First-principles data

O_i in the interfacial region of SiO2 on Si(001), 0.4 Å deep on the Si side of interface 1, 2 Si bonds for q = +2, 2 Si bonds for q = -2, EF = E_VBM(Si), μ from O2 molecules | r²SCAN (remark: one site in one model; includes a wider rearrangement of the stack; the defect moves or rebonds away from this site; its depth differs with its charge; not checked against measurements) | formation energy (charge +2) -0.85 eV | formation energy (charge +1) -1.19 eV
Ti(cyclo[CCHCHCHCH])(CH3)2Cp adsorbed on Si/Ti-terminated C54-TiSi2(131) (axes a < b < c) | optB88-vdW//rev-vdW-DF2 (remark: the same calculation in rev-vdW-DF2 missed its lab check; an adsorbate's ring lies on the surface, and has nearly left its metal) | formation energy (against Ti(s), CH4(g) and H2(g)) 9.54 eV
interstitial O near the interface of amorphous ZrO2 on amorphous Al2O3, 1.5 Å into the amorphous Al2O3 from interface 1, bonded to 1 Al + 3 Zr at charge +2, bonded to 3 Al + 1 Zr at charge -2, Fermi level at the VBM of amorphous ZrO2, against O2 molecules | r²SCAN (remark: one site in one model; not converged with the cell's size; not checked against measurements) | formation energy (charge -1) 1.76 eV
Ni(cyclo[C(CHCH3)CHCHCHCH])(EtCp) adsorbed on Al-terminated NiAl(100) | optB88-vdW//rev-vdW-DF2 (remark: the same calculation in rev-vdW-DF2 missed its lab check; a bond is so stretched that an adsorbate may be little more than its pieces) | formation energy (against Ni(s), CH4(g) and H2(g)) 10.02 eV